Ru (P63/mmc), Ag on Ru's site at the coherent twin boundary on (10-11); RPBE on r2SCAN geometries (remark: not checked against measurements); segregation energy E_seg at the fault-plane site with the smaller atomic volume, negative if segregation is favourable -0.037 eV; segregation energy at the lowest-energy site near the fault (negative = bound) -0.200 eV